{"compound": "RbSrPuCl6", "space_group": "P-31c", "method": "HSE06", "computed minimum vertical gap between the valence and conduction bands [eV]": 3.72}
{"compound": "Mg3AuN", "space_group": "Pm-3m", "method": "r2SCAN", "unscreened free-carrier plasma energy ħω_p [eV]": 5.11, "lowest volume plasmon energy E_p [eV]": 8.92, "plasmonic quality factor −ε_1/ε_2 at 633 nm": 1.2, "solar absorptance α_s (opaque) [%]": 37, "visible light transmission (VLT) through a 10 nm film [%]": 54, "mean imaginary dielectric constant ε₂ due to interband transitions at wavelengths of 800 to 2500 nm": 24}
{"compound": "hexagonal hafnium gallium boride (Hf₅Ga₃B)", "space_group": "P6₃/mcm, hexagonal", "method": "r2SCAN", "worst-axis resistivity scaling figure of merit ρ_0 × λ [×10⁻¹⁶ Ω m²]": 50.3}
{"compound": "FeW3(PO4)6", "space_group": "P1", "method": "r2SCAN+U", "modulus of the Fe atomic spin moment with SO coupling [μB]": 4.10, "modulus of the W atomic spin moment with SO coupling [μB]": 0.42, "total spin moment M_spin with spin–orbit coupling (SOC) [μB per formula unit]": 2.12}
{"compound": "tetragonal Sr₂CaGeN", "space_group": "P4/mmm, tetragonal", "method": "r2SCAN+rVV10", "V_zz at the Sr nucleus [×10²¹ V/m²]": -16.8, "quadrupole asymmetry parameter for strontium": 0.06, "size of the Sr NMR quadrupolar coupling C_Q [MHz]": 124, "max. NQR freq. (Sr) [MHz]": 20.7, "V_zz at the Ca nucleus [×10²¹ V/m²]": -11.8, "quadrupole asymmetry parameter for calcium": 0.00}
{"compound": "triclinic intermetallic Co₅Ni₄Pt", "space_group": "P1, triclinic", "method": "r2SCAN", "worst-axis resistivity scaling figure of merit ρ_0 × λ [×10⁻¹⁶ Ω m²]": 11.0, "current spin polarisation P [%]": 76}
{"compound": "trigonal potassium lithium ruthenium fluoride (K₃Li₂RuF₉)", "space_group": "P-3m1, trigonal", "method": "r2SCAN shifted to the HSE06 gap", "n_⊥c (λ = 589 nm)": 1.55, "refractive index along the c axis at 589 nm": 1.54}
{"compound": "orthorhombic intermetallic V₂CoPt₃", "space_group": "Cmmm, orthorhombic", "method": "r2SCAN", "net spin moment [μB/atom]": 0.00}